Computed values

derived from perturbation theory for the dielectric response (r²SCAN) predicts that monoclinic NbO2 (P21/c) has a largest principal Born effective charge of Nb of 8.27 e and a greatest of the three principal refractive indices of 3.45.
r²SCAN+rVV10 gives trigonal Cd3Cl3P (P-3m1) a magnetization M of 0.00 μB/atom.
r2SCAN meta-GGA gives tetragonal OPb (P4/nmm) a high-frequency dielectric constant of 5.55, a lowest optical phonon frequency ω_opt(Γ) of 83 1/cm and a wavenumber of the highest vibrational mode at the Brillouin zone center with TO–LO splitting of 488 1/cm.
r2SCAN meta-GGA gives tetragonal AuBe2Cu (P4/mmm) a mass density of 10.33 g/cm3, a signed distance to the hull of all other phases (positive above) of 55 meV atom⁻¹, an E_coh per atom of 3.82 eV/atom and a total DOS at the Fermi energy of 0.22 per eV per atom.
r²SCAN+rVV10 gives monoclinic F5LiSi (C2/c) a calculated minimum vertical gap between the valence and conduction bands of 8.64 eV.
r²SCAN+rVV10 predicts that monoclinic AsCsO2 (Cc) (gap: HSE06, wavelength: 589, thickness: 500) has a calculated Kane parameter Ep for the transition across the lowest direct bandgap of 1.43 eV.
GGA-PBEsol gives monoclinic HInSe4Si (P2) a mass density of 4.51 g/cm3.
linear response in PBEsol predicts that PdAsH (Imma) has an electron-phonon interaction constant λ of 0.75.
PBEsol+DMFT at 600 K, paramagnetic gives Ni3MnO4 (Cmmm) (double counting: following, kelvin: 600) an energy gap from paramagnetic DMFT of 3.7 eV, a largest long-lived local moment along one axis in paramagnetic DMFT of 4.8 μB and a largest equal-time local moment ⟨m_z²⟩^(1/2) from dynamical mean-field theory (DMFT) of 4.82 μB.
r2SCAN meta-GGA gives ZrNiAs (Pnma) a magnetization M of 0.00 μB/atom.
r2SCAN meta-GGA gives Pb2MgWO6 (R3) a CBM effective mass of 1.42 m_e.
HSE06+D3 predicts that orthorhombic BrHf2IN2 (Pmm2) has a calculated band-gap energy of 2.80 eV.
r²SCAN+rVV10 predicts that monoclinic AlGaLi2O4 (Pc) has a formation energy per atom of -2.62 eV/atom.
r2SCAN meta-GGA gives hexagonal Ge4O9Tl2 (P63/m) a hole effective mass in the heaviest direction of 2.68 m_e, a vertical energy spacing from the valence band edge to the next band below of 0.27 eV, a smallest splitting between the lowest and next conduction bands near the conduction band minimum of 0.76 eV, a smallest separation ΔE_min to the next band for near-edge hole states of 0.04 eV, an energy separation between the CBM and the opposite-spin conduction band edge of 0.00 eV and a magnitude of the exchange splitting of the valence band edge of 0.00 eV.
GGA-PBEsol gives trigonal CNaO2Zr2 (P-3m1) a mass density of 5.57 g/cm3 and a total DOS at the Fermi energy of 0.16 per eV per atom.
rev-vdW-DF2 gives hexagonal Cl3GeH (P63) a magnetization M of 0.00 μB/atom.
r2SCAN meta-GGA predicts that CdThN2 (R-3m) has a calculated band-gap energy of 1.77 eV.
r²SCAN, from the optical spectrum predicts that rhombohedral AgH3Li4 (R-3m) (wavelength: 633, thickness: 10) has a free-carrier plasma frequency ωp of 4.40 eV.
Boltzmann equation in r²SCAN gives tetragonal BeCu2Se4Si (I-42m) (temperature: 300) an average κL (r2SCAN, 300 K) of 7.9 W m⁻¹ K⁻¹, a κ_lat along the lowest-conductivity axis (T = 300 K, BTE, r²SCAN) of 6.53 W m⁻¹ K⁻¹, a ratio of κL in the most conductive direction to that in the least conductive at room temperature (Boltzmann transport, r²SCAN) of 1.33, an average relative linewidth ⟨Γ/ω⟩ at room temperature from the r2SCAN phonon Boltzmann equation of 1.5 % and an off-diagonal fraction κOD/κL at room temperature (BTE, r2SCAN) of 2 %.
r2SCAN meta-GGA predicts that tetragonal CaSe2Y (P4/mmm) has a cell volume per atom of 24.7 Å3/atom.
GGA-PBEsol gives NaCl-type MgSe a cell volume per atom of 20.2 Å3/atom.
r2SCAN meta-GGA gives monoclinic Ba2P2Se6 (P21/c) a mass density of 4.54 g/cm3, a signed distance to the hull of all other phases (positive above) of -71 meV atom⁻¹ and an E_coh per atom of 3.81 eV/atom.
r2SCAN meta-GGA predicts that orthorhombic CaCuS3Sc (Cmcm) has a mass density of 3.58 g/cm3, a signed distance to the hull of all other phases (positive above) of 2 meV atom⁻¹ and an E_coh per atom of 4.96 eV/atom.
HSE06 hybrid DFT gives tetragonal Cs2O7Zr3 (P-421m) a calculated band-gap energy of 5.29 eV.